DFT results

Calculations on PbSnHf4As6 in I-42m ((100)-plane biaxial strain: +1.6%) with DFT (PBEsol) (remark: doubtful) yield a density of electronic states g(E) within roughly 0.4 eV on either side of the Fermi level of 0.408 states/eV per atom and an E_strained − E_unstrained of 8.308 meV atom⁻¹. With vdW-DF-cx, we obtain for Al4V3MnY2C2 in Fmmm (remark: not the ground state) a theoretical bandgap energy of 0.00 eV. Calculations on GeSiO4 in I41md with PET-OMat-S+D3(BJ) (machine-learned potential) yield a volume of 8.7 Å³/atom. Calculations on Co3PtN in Pm-3m with MACE-MPA-0 (machine-learned potential) yield a lowest zone-center optical phonon frequency (negative if imaginary) of 88.38 cm^-1.